According to PET-OMAD-S+D3(BJ) (machine-learned potential), CuAlBr4 (Cmmm) (remark: without LO-TO splitting) has a highest-frequency Γ mode without LO–TO splitting of 340 cm-1.

At the DFT (PBEsol) level, AlBN2 (R3m) (remark: doubtful) shows a hole effective mass (harmonic mean over directions) of 0.698 m0.

At the SevenNet-0 (machine-learned potential) level, Mn6FeNi7 (P4/mmm) (remark: doubtful: it relaxed to a cell whose proportions differ from the given one's by over 8%) shows an atomic volume of 12.2 Å³ per atom.

At the DFT (PBEsol) level, Ru1 Se2 (Pnnm) (remark: without LO-TO splitting) shows a highest-frequency Γ mode without LO–TO splitting of 289 cm-1.

At the DFT (PBEsol) level, Hf1 O4 Ti1 (R-3m) (under 5 GPa pressure) shows an effective mass of electrons of 0.92 m0.

According to B3LYP, Ga2 Ni1 S4 (C2/m) (uniaxial strain ∥ [010]: +1.5%) has a magnetization M of 0.00 μB/atom.

According to PET-OMat-S (machine-learned potential), beta-Nb₂N (-3.6% (0001) biaxial strain) has a strain energy of 35.19 meV atom⁻¹ and a mean in-plane stress (negative in compression) of -12.11 GPa.

At the rev-vdW-DF2 level, Re1 Te4 W1 (P-6m2) shows a unit-cell edge length a of 3.592 Å, a c-axis length of 13.76 Å, a crystal density of 9.510 g/cc and a mean distance to the closest neighbouring atom of 2.721 Å.

At the PBE+D3(BJ) level, S10 Sn4 Zr1 (P-3m1) (-0.8% (0001) biaxial strain) shows a strain energy of 1.432 meV atom⁻¹ and a mean in-plane stress (negative in compression) of -1.249 GPa.

At the PET-OMat-S (machine-learned potential) level, Hf2Zr2C3N (R-3m) (+1.2% biaxial strain in the (0001) plane) shows a strain energy of 5.309 meV atom⁻¹ and a mean in-plane stress (negative in compression) of 5.630 GPa.

At the PBE+SOC level, Ba1 Ca1 F4 (P4/mmm) shows a computed Eg of 6.20 eV.

At the DFT (PBE) level, Mg3 O8 Zn5 (C2) shows an atomic volume of 12.9 Å³ per atom.

At the DFT-LDA level, Ge1 Si1 Ti2 (Pmmm) (+2% (001) biaxial strain) (remark: doubtful) shows a strain energy of 7.739 meV atom⁻¹.

At the DFT (PBE) level, S1 Se3 Te1 Zn5 (Imm2) (+0.8% (001) biaxial strain) (remark: doubtful) shows a static dielectric constant ε0 of 11.2.

At the hybrid DFT (HSE06) level, orthorhombic CrVO4 (Cmcm) (-1.5% uniaxial strain along [001]) shows a magnetization M of 0.50 μB/atom.

At the DFT (PBE) level, Fe17 Tb1 Tm1 (R3m) shows an atomic volume of 13.3 Å³ per atom.